Computed values

PBEsol ΔSCF on r²SCAN+rVV10 geometries predicts that a surface W atom (bonded to 10 W, and to Zn of the adsorbate; level with the adsorbate-free surface's top heavy atom; one of 3 alike) beside reacted ZnEt2 (split into C2H5Zn (on W) and C2H5 (on W)) on pristine W(110) (coverage 0.88 per nm²) (remark: its lab check passed, but had no case like this; other products may be lower) has a core-level W 4f7/2 binding energy (from the Fermi level, calibrated to one measured line) of 31.10 eV and a core-level W 4f7/2 binding-energy shift (relative to the substrate's own line) of -0.29 eV.